Simulation summary

1. Cu2O (Pn-3m), N substituting for O, 1 in 8: PBE substitution energy E_sub 2.45 eV
2. In4AlGaP4As2 (P2, #3), substitutional Si on the As site (Si_As), 1 in 4: PBEsol substitution energy E_sub 1.36 eV
3. Li2IrReO6 (R3, #146), substitutional Mo on the Re site (Mo_Re), 1 in 4: PET-OMAD-S (machine-learned potential) substitution energy E_sub -1.20 eV
4. ordered Ge0.5Si2.5N4 (Pm, #6), substitutional C on the N site (C_N) (site 6 of 8), 1 in 16: SevenNet-l3i5 (machine-learned potential) substitution energy E_sub 3.53 eV
5. CuPt-ordered GaAs0.5Sb0.5 (R3m, #160), substitutional Ge on the As site (Ge_As), 1 in 7: PBE (remark: doubtful: it includes the strain energy of another functional's geometry) substitution energy E_sub 0.75 eV
6. inverse spinel Mg2SnO4 (Imma), In substituting for Sn, 1 in 4: PBE substitution energy E_sub 2.43 eV
7. HfTaNbC3 (I4mm), Ti substituting for Nb, 1 in 5: MS2 (remark: doubtful: it includes the strain energy of another functional's geometry) substitution energy E_sub -0.94 eV
8. damiaoite (PtIn2), substitutional Au on the Pt site (Au_Pt), 1 in 8: PBEsol substitution energy E_sub 0.64 eV
9. Au2CuSn3 (P-3m1, #164), substitutional Pb on the Sn site (Pb_Sn) (site 1 of 3), 1 in 18: PBEsol substitution energy E_sub 0.40 eV
10. ordered CdS0.75Se0.25 (Pmm2, #25), substitutional Al on the Cd site (Al_Cd) (next to 4 S), 1 in 16: r²SCAN+rVV10 (remark: doubtful: it includes the strain energy of another functional's geometry) substitution energy E_sub -0.09 eV
11. zircon-type LuPO4 (I4_1/amd, #141), substitutional Y on the Lu site (Y_Lu), 1 in 6: PBEsol substitution energy E_sub -0.32 eV
12. stannite Cu2ZnGeTe4, substitutional Cd on the Cu site (Cd_Cu), 1 in 8: PBEsol substitution energy E_sub -0.05 eV
13. Mg5ZnO6 (C2/m, #12), substitutional F on the O site (F_O) (next to 5 Mg and 1 Zn), 1 in 12: SevenNet-l3i5 (machine-learned potential) substitution energy E_sub 1.24 eV
14. Hf2Nb3WN6 (P3m1, #156), substitutional Zr on the W site (Zr_W), 1 in 4: r²SCAN (remark: doubtful: it includes the strain energy of another functional's geometry) substitution energy E_sub -4.77 eV
15. Y2BNBr2, P substituting for N in a sheet, 1 in 4: vdW-DF-cx (remark: doubtful: it includes the strain energy of another functional's geometry) substitution energy E_sub 1.42 eV
16. tetragonal HfO2, substitutional Y on the Hf site (Y_Hf), under +0.75% of biaxial strain in the (001) plane, 1 in 8: PBE (remark: doubtful) substitution energy E_sub 2.30 eV
17. ordered AlTe0.25Se0.25S0.5 (P3m1, #156), substitutional Ge on the Al site (Ge_Al) (site 3 of 4), 1 in 16: PBEsol+D3(BJ) (remark: doubtful: it includes the strain energy of another functional's geometry) substitution energy E_sub 0.75 eV
18. Si3C (P-4m2, #115), substitutional Ga on the Si site (Ga_Si) (next to 2 C), under +1.2% of biaxial strain in the (001) plane, 1 in 24: PBEsol substitution energy E_sub 0.30 eV
19. Fe3O4 (F-43m, #216), substitutional Al on the Fe site (Al_Fe) (site 1 of 3), 1 in 12: PBE (remark: doubtful: it includes the strain energy of another functional's geometry) substitution energy E_sub -4.31 eV
20. In2Ga3AlN6 (P3m1), Pb substituting for In (site 2 of 2), 1 in 8: PBE+D3(BJ) (remark: doubtful: it includes the strain energy of another functional's geometry) substitution energy E_sub 2.14 eV
21. 2H-SnS2 (P-3m1, #164), substitutional Hf on the Sn site (Hf_Sn), under -2.4% of biaxial strain in the (0001) plane, 1 in 9: LDA (remark: doubtful: it includes the strain energy of another functional's geometry) substitution energy E_sub -2.83 eV
22. Hf2ZrSe6 (P-3m1, #164), substitutional Cl on the Se site (Cl_Se) (site 2 of 3), 1 in 24: PBE+D3(BJ) substitution energy E_sub -0.77 eV
23. Al4PAs2Sb (Pmm2), S substituting for P, 1 in 4: PBE (remark: doubtful: it includes the strain energy of another functional's geometry) substitution energy E_sub 0.57 eV
24. GeSb2Te4 (R3m, #160), substitutional Al on the Ge site (Al_Ge), 1 in 4: SevenNet-0 (machine-learned potential) (remark: doubtful: it includes the strain energy of another functional's geometry) substitution energy E_sub -0.36 eV